First-principles data

| formula | symmetry | system | theory | calculated E_gap [eV] | expt. |
|---|---|---|---|---|---|
| YZn | #63 | - | HSE06 | 0.00 | YZn (Pm-3m): band gap 0 eV (a metal, no gap) |
| NaCuSe | #63 | at a pressure of 2 GPa | LDA | 1.30 | - |